Simulation summary

We ran r²SCAN+rVV10 on orthorhombic LiYPaS4 in Imma, no. 74 and found that its magnetisation is 0.066 T.
When triclinic MgVP2O7 in P-1, no. 2 is calculated with r²SCAN+U, the magnetisation is 0.29 T.
We ran r²SCAN on V6MnRh in Amm2 and found that its magnetisation is 0.024 T and its spin polarisation at Fermi level is 6 %.
We ran r²SCAN on triclinic Ni8Pt6Zn in P-1, no. 2 and found that its magnetisation is 0.49 T and its spin polarisation at Fermi level is -61 %.